First-principles data

According to r²SCAN+rVV10//rev-vdW-DF2, the reaction Mo(N(CH3)2)4* → Mo(CH3NCH2)(N(CH3)2)3* + H* on Mo(110) precovered with 9.1 C per nm² (1.75 nm² cell) (remark: this method puts whole depositions too far uphill; the surface itself rearranges; the layer rearranges into a lower form than its reference; it may split as it lands; the layer has a lower arrangement that the search missed; may include a further rebuilding of the surface) has a Δ_rE for separately adsorbed species of -0.53 eV.
At the r²SCAN+rVV10 level, the etch step (*Si)GeBr3 → *SiBr + GeBr2(g) (GeBr2 leaving) on mono-H-terminated Si(111), one H per top-layer Si (1.15 nm² supercell) (remark: this method missed its lab check on desorption) shows an energy of reaction with the products at infinite separation of 0.78 eV and a product desorption energy of 0.37 eV.